Calculated properties

According to MACE-MPA-0+D3(BJ) (machine-learned potential), bismuth aluminum oxide (BiAl3O6) (Cm) has a lowest optical phonon at the zone centre (negative if imaginary) of -73.69 cm⁻¹.